Simulation summary

Formula  Space group  Functional  Remark  Result
Cu2RuBr6  R-3  rev-vdW-DF2  -  density ρ 5.517 g/cm3; average nearest-neighbour interatomic distance 2.529 Å; lattice parameter a 6.482 Å; c 17.56 Å; average nearest-neighbor distance around Cu (CN = 6) 2.616 Å
Mn4FeRu3Ni4Ga4  P-43m  PBEsol  -  density ρ 9.286 g/cm3; average nearest-neighbour interatomic distance 2.485 Å; lattice parameter a 5.803 Å; average nearest-neighbor distance around Ru (CN = 8) 2.529 Å; average nearest-neighbor distance around Fe (CN = 8) 2.463 Å
Zn4Cd2SnO8  I4/mmm  HSE06  -  density ρ 6.778 g/cm3; average nearest-neighbour interatomic distance 2.154 Å; lattice parameter a 6.338 Å; c 8.942 Å; average nearest-neighbor distance around Cd (CN = 6) 2.244 Å; average nearest-neighbor distance around Zn (CN = 6) 2.244 Å
LaCrCl6  Fm-3m  HSE06  -  density ρ 2.504 g/cm3; average nearest-neighbour interatomic distance 2.400 Å; lattice parameter a 10.23 Å; mean nearest-neighbour (NN) separation for chlorine 2.348 Å
ordered Mg0.5Hg0.5Se  Pmn21  r2SCAN  -  density ρ 5.710 g/cm3; average nearest-neighbour interatomic distance 2.598 Å; lattice parameter a 4.305 Å; unit cell dimension b 8.540 Å; c 6.057 Å; average nearest-neighbor distance around Se (CN = 4) 2.627 Å
Hf4Zr2AlAs2  Amm2  r2SCAN  -  density ρ 10.01 g/cm3; average nearest-neighbour interatomic distance 2.778 Å; lattice parameter a 3.849 Å; unit cell dimension b 12.65 Å; c 7.317 Å; average nearest-neighbor distance around Zr (CN = 11) 3.030 Å
Pb2ZrSnO6  R3  HSE06  -  density ρ 8.514 g/cm3; average nearest-neighbour interatomic distance 2.130 Å; lattice parameter a 5.815 Å; c 14.39 Å; average nearest-neighbor distance around Sn (CN = 6) 2.068 Å; average nearest-neighbor distance around Zr (CN = 6) 2.096 Å
LaCoRhPt3  Imma  r2SCAN  not the ground state  density ρ 13.72 g/cm3; average nearest-neighbour interatomic distance 2.696 Å; lattice parameter a 8.699 Å; unit cell dimension b 9.603 Å; c 5.136 Å; average nearest-neighbor distance around Rh (CN = 8) 2.637 Å
Mg8Rh3Au  C2/m  r2SCAN  -  density ρ 5.595 g/cm3; average nearest-neighbour interatomic distance 2.665 Å; lattice parameter a 9.016 Å; unit cell dimension b 9.011 Å; c 5.588 Å; lattice parameter β (conventional cell) 113.7 degrees
Al7BSb8  Imm2  HSE06  -  density ρ 4.160 g/cm3; average nearest-neighbour interatomic distance 2.545 Å; lattice parameter a 8.576 Å; unit cell dimension b 10.56 Å; c 10.35 Å; average nearest-neighbor distance around Al (CN = 4) 2.665 Å
Cd2Al8As7PS2  Pm  r2SCAN  -  density ρ 3.828 g/cm3; average nearest-neighbour interatomic distance 2.416 Å; lattice parameter a 6.946 Å; unit cell dimension b 4.013 Å; c 16.66 Å; lattice parameter β (conventional cell) 97.96 degrees
Mo8Co5Ir3  Fmm2  r2SCAN  -  density ρ 12.55 g/cm3; average nearest-neighbour interatomic distance 2.619 Å; lattice parameter a 8.666 Å; unit cell dimension b 10.68 Å; c 9.372 Å; average nearest-neighbor distance around Ir (CN = 12) 2.685 Å